Simulation summary

Formula, Space group, System, Theory, Remark, Result, experiment
amorphous Si3N4 with 4.3 NH2 and 4.3 NH per nm², -, "reaction [C2H3O2]* + MoCl5 → Cl* + [C2H3O2]MoCl4 at a full inhibitor layer of acetic acid (bound by AcOH + NH2* → C2H3O2* + NH3; 4.3 per nm²), less one molecule per cell,, 1.16 nm² cell", r2SCAN+rVV10, not checked against measurements; its edge-sharing tetrahedra may be unusually reactive; one patch of a glass that a learned potential made; the slab has a lower form, transition-state energy (relative to the separated reactants) 1.01 eV; activation barrier (from the adsorbed state) 2.32 eV; reaction energy (from the separated reactants to the separated products) -0.12 eV, -
diamond-cubic Ge, -, "C at an interstitial site (C_i), net magnetization 1 μB (q = +1), 0 μB (q = 0)", DD-r2SCAN + one-dimensional multiphonon theory with HSE06 coupling, "the spin is unsure; from an extrapolated curve; such values missed their lab check badly, and real capture can be far faster", direct multiphonon capture cross-section at 300 K (hole capture at charge 0) 5.7e-15 cm², -
α-quartz SiO2, P3221, "Cr migration by the interstitial mechanism, path: the lowest for long-range travel along one line, charge 0", DFT-PBEsol, not checked against measurements, migration barrier 0.84 eV, -
"tetragonal (P42/nmc) ZrO2 with Al on 6.25% of the cation sites and compensating vacancies on 1.56% of the O sites, with the dopants filling adjacent cation planes in turn, normal to the polar phase's b axis", -, "stress-free, Zr30Al2O63 cell", r2SCAN+rVV10, -, mean Bader charge of Al 2.58 e; mean Bader charge of Zr 2.70 e; mean Bader charge of O -1.37 e, -
gaseous AsCl2Br⁻, -, "doublet, anion of: bromodichloroarsine", ωB97X-D3(BJ), -, harmonic wavenumber (mode 1 of 6 in ascending order) 29 cm-1; harmonic wavenumber (mode 2 of 6 in ascending order) 87 cm-1; harmonic wavenumber (mode 3 of 6 in ascending order) 134 cm-1; harmonic wavenumber (mode 4 of 6 in ascending order) 169 cm-1; harmonic wavenumber (mode 5 of 6 in ascending order) 233 cm-1; harmonic wavenumber (mode 6 of 6 in ascending order) 399 cm-1, -
gas-phase reaction e + Si(NH2)2 → NH2⁺ + Si(NH2) + 2e, -, -, B2GP-PLYP-D3(BJ)//ωB97X-D3(BJ), not checked against measurements, thermochemical threshold energy at 0 K 15.30 eV, -
"defect of charge +2 consisting of holes self-trapped as a peroxide in an amorphous oxide of indium, gallium and zinc in the atomic ratio 2:1:3", -, mean value for sites at the upper edge of the valence band, HISS, "a learned potential made the glass; not checked against measurements, and a related check on crystals missed", transition level below conduction band (+2/0) 1.88 eV; transition level above valence band (+2/0) 1.24 eV, -
outward diffusion of O at the ferromagnetic Ni(111) surface, -, "2.1 O nm⁻², initial state: lowest-energy site 2.15–4.3 Å deep, final state: lowest-energy site ≤ 2.15 Å deep", rev-vdW-DF2 + harmonic transition-state theory, -, log10 of the rate constant in s⁻¹ (200 °C) -0.6; log10 of the rate constant in s⁻¹ (300 °C) 1.7; log10 of the rate constant in s⁻¹ (400 °C) 3.4, -
"GeH3-SnH3 + HO2⁻ reaction in aqueous solution (Ge–Sn bond oxidation, GeSn cluster model)", -, "3 extra explicit waters, c(etchant) = 1 mol/L, oxidation in one step", ωB97M-V/SMD//B3LYP-D4, this method missed its lab check, "Gibbs energy of the reactant complex relative to the separated reactants (25 °C) 18.5 kJ/mol; Gibbs energy of the transition state relative to the separated reactants (Ge-O forms, Sn-O forms, Ge-Sn breaks, O-O breaks and H transfer, 25 °C) 107.5 kJ/mol; Gibbs energy of the product complex relative to the separated reactants (25 °C) -323.5 kJ/mol", -
"amorphous multicomponent oxide with In, Ga and Zn cations in a mole ratio of 1:3:6", -, "Ga atom (bonded to 4 O; 3.88 Å from the defect) at interstitial H (charge -1; as H on metal; nearest metals Zn at 1.6 Å, Zn at 1.7 Å, Zn at 2.7 Å, Zn at 3.0 Å and Zn at 3.0 Å)", DFT-r2SCAN, "not checked against measurements; a learned potential made the glass; usually not the lowest form at this charge; without the cell's charged background, about 0.2 eV higher per unit of positive charge; with the core hole its sign may differ", initial-state Ga 1s binding-energy shift (relative to its element's mean in the defect-free film) -0.41 eV; initial-state Ga 1s binding-energy shift (relative to the same atom without the defect) -0.18 eV, -
F_O defect in amorphous Ga2O3, -, "O site with O–Ga bonds of 1.82, 1.87 and 2.16 Å before defect formation, εF at the CBM, μ = ½E(F2) and ½E(O2)", DFT-HSE06, a learned potential made the glass; not checked against measurements; one site in one model, formation energy (charge +1) -0.01 eV; formation energy (charge -1) 0.01 eV, -
monoclinic HfO2, No. 14, "Au hopping between interstitial positions, path: the lowest for long-range travel, charge +3", DFT-r2SCAN, a rival form or path lies close; not checked against measurements, lowest principal value of the saddle's elastic dipole less the ground state's orientation average (positive if it expands the crystal) -0.9 eV; middle principal value of the saddle's elastic dipole less the ground state's orientation average (positive if it expands the crystal) 12.6 eV; highest principal value of the saddle's elastic dipole less the ground state's orientation average (positive if it expands the crystal) 18.5 eV, -
gaseous ZrCp, -, name: (cyclopentadienyl)zirconium, ωB97M-V//ωB97X-D3(BJ), a ground state's spin is unsure, change in the cation's energy on relaxing from the neutral's geometry -0.02 eV, -
"atomic H adsorbed on AlN(10-10), with one NH2 on each top Al and one H on each top N", -, surface coverage 1.08 /nm², r2SCAN+rVV10, a self-trapped state could be lower, shortest bond from adsorbate H to surface N 1.03 Å, -
Ca-doped rock-salt MgO (2 Ca replacing Mg in 16 formula units), -, "one quasi-random cell, stress-free, space group Fmmm", DD-PBE0 on r2SCAN+rVV10 geometries, not checked against measurements, calculated band gap 7.58 eV, -
PH3 adsorbed on GaN(0001) with OH on 3/4 of the top Ga atoms and H2O on the remaining 1/4, -, "undissociated, 0.95 molecules/nm²", ωB97M-V//r2SCAN+rVV10, "not checked against measurements; the slab has an unscreened polarization field; the surface is metastable, as it has a lower form", adsorption energy (negative if bound) -0.27 eV, -
face-centered cubic Al(111) with one adsorbed Ta atom in each surface cell, -, periodic surface cell of 111 Å², DFT-r2SCAN, -, mean Al-Ta bond length between added atoms and the substrate 2.79 Å, -
"Cu2O(100) with a bridging OH density of 5.6 nm⁻², as a model of the native oxide on Cu", -, "reaction AlMe3 → AlMe2* + Me* (AlMe3 = trimethylaluminium), 10 Pa gas pressure, 1.43 nm² cell", transition-state theory on HSE06-D3(BJ)//r2SCAN+rVV10, r2SCAN+rVV10 missed its lab check on sticking probabilities; the saddle covers only part of the step; with estimated vibrations, log10 of the rate constant of the reaction from the adsorbed state in s⁻¹ (250 °C) -1.1, -
gas-phase ion-pair formation e⁻ + HfCl3(OMe) → HfCl3⁻ + OCH3⁺ (rearranged) + e⁻, -, -, B2GP-PLYP-D3(BJ)//ωB97X-D3(BJ), not checked against measurements, thermochemical threshold energy at 0 K 11.32 eV, -
elementary step SiH* → H* + Si* on the Si-terminated CoSi2(111) slab, -, -, harmonic transition-state theory on r2SCAN+rVV10//rev-vdW-DF2, the same calculation in rev-vdW-DF2 missed its lab check on barriers, "log10 of the forward rate constant in s⁻¹ (200 °C) 1.2; log10 of the forward rate constant in s⁻¹ (300 °C) 3.3; log10 of the forward rate constant in s⁻¹ (400 °C) 4.8; log10 of the backward rate constant in s⁻¹ (300 °C, per site at unit coverages) 4.3", -
"amorphous multicomponent oxide with In, Ga and Zn cations in a mole ratio of 2:1:1", -, "In atom (with a share of the trapped electrons; neighbours O at 2.11, 2.18, 2.20, 2.26 and 2.26 Å; nearest metal In at 2.87 Å; 1.86 Å from the defect) at an O vacancy (charge 0; the missing O was bonded to 3 In; nearest metals In at 1.7 Å, In at 1.9 Å, In at 2.3 Å, In at 3.1 Å and Ga at 3.3 Å)", r2SCAN ΔSCF, not checked against measurements; a learned potential made the glass, core-level In 3d binding-energy shift (relative to its element's mean in the defect-free film) -0.64 eV, -
the gas-phase ion-pair formation e⁻ + ZnI → Zn⁺ + I⁻ + e⁻, -, -, CCSD(T)//ωB97X-D3(BJ), not checked against measurements, thermochemical threshold energy at 0 K 7.46 eV, -
zinc-blende CdS, F-43m, Cu on Cd's site, r2SCAN with HSE06 band edges + a polaron self-interaction correction, less sure for a partly filled d or f shell; this method missed its lab check, transition level above valence band (0/-1) 1.45 eV; transition level below conduction band (0/-1) 0.66 eV, "CdS (P63mc): defect level above the valence band 1100 meV (for Cu, acceptor), defect level above the valence band 1 eV (for Cu, acceptor, Cd site)"
melt-quenched amorphous InGaZnO4 (quench rate 3 K/ps), -, "O atom (bonded to 3 In and 1 Zn; 2.78 Å from the defect) at an O vacancy holding two H (charge 0; as two H on metals; the missing O was bonded to 1 In, 1 Ga and 1 Zn; nearest metals Zn at 2.1 Å, In at 2.1 Å, Zn at 2.7 Å, Ga at 3.0 Å and Ga at 3.1 Å)", DFT-r2SCAN, such values missed their lab check; a learned potential made the glass, quadrupole coupling C_Q of ¹⁷O -1.97 MHz; field-gradient asymmetry η 0.19, -
perovskite SrTiO3:Ba (1 Ba_Sr per 4 f.u.), -, "(110) film clamped to the lattice of SrRuO3, space group Pmm2, pseudocubic axes a ≤ b, single domain at 0 K and fixed strain", DFT (LDA), "the same calculation in r2SCAN+rVV10 missed its lab check; functionals disagree over twofold along one direction; functionals give different space groups; for one orientation of the dopants; the cell is polar, so this may be a frozen ferroelectric's response; omits the quantum motion that keeps real SrTiO3 non-polar", mean static permittivity 431; static permittivity normal to the film 266; static permittivity along a 337; static permittivity along b 337; static permittivity along c 620, -
orthorhombic Al2Ru3B2, No. 65, "crystal structure from r2SCAN, cell edges c, a, b in order of increasing length", r2SCAN + Boltzmann transport with a constant mean free path, not checked against measurements, "transverse orbital magnetoresistance Δρ/ρ (averaged over three axes, with field times mean free path at 100 T nm) 0.86 %; transverse orbital magnetoresistance Δρ/ρ (averaged over three axes, with field times mean free path at 1000 T nm) 34 %; longitudinal orbital magnetoresistance Δρ/ρ (averaged over three axes, with field times mean free path at 100 T nm) 0.26 %; longitudinal orbital magnetoresistance Δρ/ρ (averaged over three axes, with field times mean free path at 1000 T nm) 7.4 %", -
free-standing InSe monolayer with Bi at the Se site, -, -, rev-vdW-DF2, such values missed their lab check, transition level above valence band (+1/0) 0.01 eV; transition level below conduction band (+1/0) 1.46 eV; transition level relative to the vacuum level (+1/0) -6.15 eV; transition level above valence band (0/-1) 0.66 eV; transition level below conduction band (0/-1) 0.80 eV; transition level relative to the vacuum level (0/-1) -5.50 eV, -
amorphous Al2O3 with 7.2 OH per 100 Å² of surface, -, "reaction O-H* + MoO2Cl2 → O-MoO2Cl* + HCl at a full inhibitor layer of butylamine (bound by BuNH2 + OH* → C4H10N* + H2O; 3.6 per nm²), surface cell area 1.11 nm²", HSE06-D3(BJ)//r2SCAN+rVV10, not checked against measurements; one patch of a glass that a learned potential made; the slab has a lower form, reaction energy (from the separated reactants to the adsorbed products) -0.64 eV, -
gas-phase dissociation Si(tBu)F2 → SiF2 + tBu, -, -, CCSD(T)//ωB97X-D3(BJ), not checked against measurements, bond dissociation energy at 0 K 1.42 eV, -
"monolayer MoS2, with one top S in 16 missing", -, "etch step HBr(g) → Br (on 1 Mo) + H (on 2 Mo) (HBr splitting its H-Br bond, starting over Mo and S), 1.40 nm² supercell", HSE06-D3(BJ)//r2SCAN+rVV10, not checked against measurements, adsorption energy before reaction (negative if bound) -0.41 eV; reaction energy (from the separated reactants to the product) -0.48 eV, -
wurtzite-structure GaN containing 12.5 at.% zinc and 4.17 at.% molybdenum relative to total cations, -, "single-domain, fully relaxed Ga40Zn6Mo2N48 supercell, one special quasi-random structure", DFT-r2SCAN, the same calculation in r2SCAN+rVV10 missed its lab check, "piezoelectric constant d33 2.9 pm/V; piezoelectric constant d31 -1.4 pm/V; piezoelectric constant d15 -2.5 pm/V; piezoelectric constant d33,f of a clamped film (along c) 2.11 pm/V", -
a free-standing (001) film of 8 cation layers cut from polar orthorhombic (Pca21) ZrO2, -, "polar axis c, with 2 × (O replaced by 2 F) on each face per 27 Å² cell, faces named by its polarization as cut", r2SCAN+rVV10, "not checked against measurements; the film left that phase as it relaxed, and what it became depends on the search", spacing between cation layers 7 and 8 (counted from the polarization's positive face) 2.823 Å, -